Simulation summary

At the r²SCAN+rVV10 level, one Zn atom adsorbed on clean p(2×2)-reconstructed Ge(100) with asymmetric dimers shows a shortest distance to an Ge atom at the transition state of the lowest-barrier hop of 2.65 Å, an elevation above the unadsorbed surface's outermost atom at the activated state of the easiest hop of 1.04 Å, a q_Bader at the saddle point of the easiest hop of 0.23 e and a Hirshfeld spin moment (absolute value) of the diffusing adatom at the top of the lowest hopping barrier of 0.00 μB.